DFT results

Al3Sc (Pm-3m), L12 structure, in compression along [100], other stresses relaxed by r2SCAN (remark: not checked against measurements) => ideal compressive strength (first maximum of the true stress) 19.4 GPa, compressive engineering strain at peak stress 11.4 %, σ_ideal/E 0.101
cubic GaSb (No. 216), under uniaxial compression along [100], all other stress components relaxed by PBEsol (remark: not checked against measurements) => ideal compressive strength (first maximum of the true stress) 4.79 GPa, compressive engineering strain at peak stress 14 %